Computed values

Formula & Symmetry & Method & Result \\
\hline
YIrZn & No. 63 & HSE06 hybrid DFT & near-Fermi-level density of states (DOS, window half-width ≈ 0.2 eV) 0.397 states/eV per atom \\
Na2Pb2S3 & No. 12 & PET-OMAD-S (machine-learned potential) & softest optical mode frequency at q = 0 (negative if unstable) 40.34 cm⁻¹ \\